r2SCAN meta-GGA run on PbSnSe2 in R-3m, ε_[11-20] = +3.6%, uniaxial finished: strain energy per atom = 6.737 meV atom⁻¹, axial stress under uniaxial loading (tensile positive) = 2.114 GPa